{"compound": "Au2 In2 Pd3 Sn1", "space_group": "R3m", "method": "hybrid DFT (HSE06)", "remark": "doubtful: it includes the strain energy of another functional's geometry", "E_f [eV per atom]": -0.39}
{"compound": "Ag3 Rb1 Se2", "space_group": "P-3m1", "method": "DFT (PBEsol)", "E_f [eV per atom]": -0.37}
{"compound": "CrSeBr", "space_group": "Pmmn", "method": "rVV10", "E_f [eV per atom]": -0.73}
{"compound": "O2 Sn2 Ti1 V5", "space_group": "Amm2", "method": "DFT (PBEsol)", "E_f [eV per atom]": -0.85}
{"compound": "Ag1 O4 V1 Zn1", "space_group": "I-4", "method": "DFT (r2SCAN)", "E_f [eV per atom]": -1.79}
{"compound": "RhAg2Au6", "space_group": "Immm", "method": "DFT (r2SCAN)", "E_f [eV per atom]": 0.01}
{"compound": "Sr4NbSb3O14", "space_group": "Cm", "method": "LAK", "remark": "doubtful: it includes the strain energy of another functional's geometry", "E_f [eV per atom]": -2.56}
{"compound": "Ba1 In4 O8 Sr1", "space_group": "Pm", "method": "SevenNet-0 (machine-learned potential)", "E_f [eV per atom]": -1.94}
{"compound": "titanium aluminide (TiAl)", "space_group": "R-3m", "method": "SevenNet-0 (machine-learned potential)", "E_f [eV per atom]": -0.23, "observed": "TiAl (P4/mmm): formation enthalpy = -72.8 kJ/mol (298 K)"}
{"compound": "AgZn2Ga", "space_group": "R3m", "method": "DFT (LDA)", "remark": "doubtful: it includes the strain energy of another functional's geometry", "E_f [eV per atom]": 0.01}
{"compound": "NiAgCu2", "space_group": "I4/mmm", "method": "DFT (r2SCAN)", "E_f [eV per atom]": 0.16}
{"compound": "Ga1 In5 Y6", "space_group": "Cmmm", "method": "hybrid DFT (HSE06)", "remark": "doubtful: it includes the strain energy of another functional's geometry", "E_f [eV per atom]": -0.60}
{"compound": "InAlS3", "space_group": "Cmc21", "system": "sheet, 1 layer", "method": "PET-OMat-S+D3(BJ) (machine-learned potential)", "E_f [eV per atom]": -0.88}
{"compound": "Cu1 Li5 O4", "space_group": "C2/m", "method": "DFT (PBEsol)", "E_f [eV per atom]": -1.61}
{"compound": "Se1 Te2 Zr3", "space_group": "Cmcm", "method": "PET-OMat-S (machine-learned potential)", "E_f [eV per atom]": -0.96}
{"compound": "Ga1 Pt1 Si1", "space_group": "P4/nmm", "method": "DFT (LDA)", "remark": "doubtful: it includes the strain energy of another functional's geometry", "E_f [eV per atom]": -0.58}
{"compound": "Ir1 Nb1", "space_group": "P21/m", "method": "SevenNet-l3i5 (machine-learned potential)", "remark": "doubtful: it relaxed to a cell whose proportions differ from the given one's by over 8%", "E_f [eV per atom]": -0.53}
{"compound": "Mo1 Nb1 S2 Se2", "space_group": "C2/m", "system": "freestanding sheet, 1L", "method": "vdW-DF-cx", "remark": "doubtful: it includes the strain energy of another functional's geometry", "E_f [eV per atom]": -0.90}
{"compound": "S3 Se1 Sn1 Zr1", "space_group": "Pmn21", "method": "PET-OMat-S+D3(BJ) (machine-learned potential)", "E_f [eV per atom]": -0.99}
{"compound": "Cu1 Gd1 Ge1", "space_group": "P63/mmc", "method": "hybrid DFT (HSE06)", "remark": "doubtful: it includes the strain energy of another functional's geometry", "E_f [eV per atom]": -0.72}
{"compound": "As1 B5 P2 Sb2", "space_group": "C2", "method": "DFT (r2SCAN)", "E_f [eV per atom]": -0.03}
{"compound": "Cu6Zn5Ge", "space_group": "P2/m", "method": "DFT (r2SCAN)", "E_f [eV per atom]": -0.05}
{"compound": "potassium hexabromoosmate(IV) (K2OsBr6)", "space_group": "C2/m", "method": "DFT (r2SCAN)", "E_f [eV per atom]": -1.18}
{"compound": "In1 Zn1 Zr2", "space_group": "I4/mmm", "method": "BEEF-vdW", "remark": "doubtful: it includes the strain energy of another functional's geometry", "E_f [eV per atom]": -0.25}
{"compound": "S4 Se2 Sn3", "space_group": "P3m1", "method": "r²SCAN+D3(BJ)-ATM", "E_f [eV per atom]": -0.53}
{"compound": "As1 Ni1 O4", "space_group": "I41md", "method": "r²SCAN+rVV10", "E_f [eV per atom]": -1.25}
{"compound": "YPd2Ga", "space_group": "Pnma", "method": "r²SCAN+SOC", "remark": "doubtful: it includes the strain energy of another functional's geometry", "E_f [eV per atom]": -0.93}
{"compound": "Cs1 K1 Mg1 Pb1", "space_group": "P21/m", "method": "DFT (PBEsol)", "E_f [eV per atom]": -0.14}
{"compound": "Mg6IrZn", "space_group": "I4/mmm", "method": "DFT (PBEsol)", "E_f [eV per atom]": -0.13}
{"compound": "Ge4 Ir1", "space_group": "Ccce", "method": "hybrid DFT (HSE06)", "remark": "doubtful: it includes the strain energy of another functional's geometry", "E_f [eV per atom]": -0.11}
{"compound": "Cu2 Hg1 S4 Sn1", "space_group": "I-42m", "method": "DFT (r2SCAN)", "E_f [eV per atom]": -0.39}
{"compound": "Au3Zn7Cu", "space_group": "Cm", "method": "DFT (r2SCAN)", "E_f [eV per atom]": -0.16}